Cu3Be2O5 in P-4m2 | r2SCAN+U | largest altermagnetic band splitting 0.89 eV | mean altermagnetic band splitting 0.142 eV | energy gain of the most stable altermagnetic configuration over the lowest non-altermagnetic one 0.0 meV per magnetic atom
monoclinic MnFeF₆ in C2/c | r2SCAN+U | largest altermagnetic band splitting 0.22 eV | mean altermagnetic band splitting 0.068 eV | energy gain of the most stable altermagnetic configuration over the lowest non-altermagnetic one 1.9 meV per magnetic atom
monoclinic AgCuF₄ in P2₁ | r²SCAN | largest altermagnetic band splitting 0.22 eV | mean altermagnetic band splitting 0.041 eV | energy gain of the most stable altermagnetic configuration over the lowest non-altermagnetic one 13.3 meV per magnetic atom
LiV8O12 in Cc | r2SCAN+U | largest altermagnetic band splitting 0.13 eV | mean altermagnetic band splitting 0.023 eV | energy gain of the most stable altermagnetic configuration over the lowest non-altermagnetic one 2.1 meV per magnetic atom
orthorhombic K₂CuMn₂(SeH)Se₃ in Aem2 | r²SCAN | largest altermagnetic band splitting 0.30 eV | mean altermagnetic band splitting 0.044 eV | energy gain of the most stable altermagnetic configuration over the lowest non-altermagnetic one 1.0 meV per magnetic atom
FeVO4 in Cc | r2SCAN+U | largest altermagnetic band splitting 0.58 eV | mean altermagnetic band splitting 0.087 eV | energy gain of the most stable altermagnetic configuration over the lowest non-altermagnetic one 7.5 meV per magnetic atom
ramsdellite MnO₂ | r2SCAN+U | largest altermagnetic band splitting 0.24 eV | mean altermagnetic band splitting 0.030 eV | energy gain of the most stable altermagnetic configuration over the lowest non-altermagnetic one 3.5 meV per magnetic atom
rhombohedral BiFeO₃ | r²SCAN | largest altermagnetic band splitting 0.29 eV | mean altermagnetic band splitting 0.045 eV | energy gain of the most stable altermagnetic configuration over the lowest non-altermagnetic one 74.5 meV per magnetic atom
rhombohedral TiVO₃ in R3c | r2SCAN+U | largest altermagnetic band splitting 0.15 eV | mean altermagnetic band splitting 0.023 eV | energy gain of the most stable altermagnetic configuration over the lowest non-altermagnetic one 16.4 meV per magnetic atom
NiO in P63/mmc | r2SCAN+U | largest altermagnetic band splitting 0.52 eV | mean altermagnetic band splitting 0.111 eV | energy gain of the most stable altermagnetic configuration over the lowest non-altermagnetic one 34.2 meV per magnetic atom
monoclinic Cr₄Ti₅Si₃O₂₀ in C2 | r2SCAN+U | largest altermagnetic band splitting 0.42 eV | mean altermagnetic band splitting 0.152 eV | energy gain of the most stable altermagnetic configuration over the lowest non-altermagnetic one 2.4 meV per magnetic atom
tetragonal BaCo₂O₄ in I4₁/a | r²SCAN | largest altermagnetic band splitting 0.45 eV | mean altermagnetic band splitting 0.076 eV | energy gain of the most stable altermagnetic configuration over the lowest non-altermagnetic one 11.0 meV per magnetic atom
Cu2O(SO4) in Fddd | r2SCAN+U | largest altermagnetic band splitting 0.33 eV | mean altermagnetic band splitting 0.065 eV | energy gain of the most stable altermagnetic configuration over the lowest non-altermagnetic one 3.9 meV per magnetic atom
tetragonal CuCl₂ in I4̄2d | r2SCAN+U | largest altermagnetic band splitting 0.09 eV | mean altermagnetic band splitting 0.014 eV | energy gain of the most stable altermagnetic configuration over the lowest non-altermagnetic one 5.9 meV per magnetic atom
FeO3 in I222 | r2SCAN+U | largest altermagnetic band splitting 0.30 eV | mean altermagnetic band splitting 0.062 eV | energy gain of the most stable altermagnetic configuration over the lowest non-altermagnetic one 42.6 meV per magnetic atom
monoclinic Ni₂VO₃(AsO₄) in Cc | r2SCAN+U | largest altermagnetic band splitting 0.14 eV | mean altermagnetic band splitting 0.033 eV | energy gain of the most stable altermagnetic configuration over the lowest non-altermagnetic one 0.8 meV per magnetic atom